r²SCAN+rVV10//rev-vdW-DF2 predicts that the reaction Ir(EtCp)(chd)* + O* → Ir(EtCp)* + cyclo[CH(O)CHCH2CH2CHCH]* on Ir(211) (chd: 1,3-cyclohexadiene) (remark: this method puts whole depositions too far uphill) has a reaction energy (each species adsorbed separately) of -0.04 eV.
optB88-vdW//rev-vdW-DF2 gives the surface step CH3CH2C(O)CHCHCHCH* + O* → CH3CH2C(O)CHCHCCH* + OH* on the (110) face of molybdenum (remark: not checked against measurements) a reaction energy (each species adsorbed separately) of 0.49 eV.